Simulation summary

the reaction Ir(CH2CHCHCH2)(Cp)* → Ir(CH2CHCHCH2)* + (Cp)* on Ir(111) precovered with 1.9 (Cp) per nm², 1.61 nm² cell / optB88-vdW//rev-vdW-DF2 (remark: the same calculation in rev-vdW-DF2 missed its lab check on clean surfaces' barriers; the layer has a lower arrangement that the search missed; DFT didn't follow the whole path; it binds differently on the clean surface; the clean surface's value is doubtful) / ΔE_a,app (covered − clean), with gas-phase reference states 0.20 eV
reaction Ru(cymene)(tmm)* → Ru(CH2C(CH)CH2)(cymene)* + H* on Ru(0001) precovered with 7.5 O per nm², 1.59 nm² cell, cymene: p-cymene, tmm: trimethylenemethane / r2SCAN+rVV10//rev-vdW-DF2 (remark: the same calculation in rev-vdW-DF2 missed its lab check on clean surfaces' barriers; the clean surface's value is doubtful) / ΔE_a,app (covered − clean), with gas-phase reference states 0.21 eV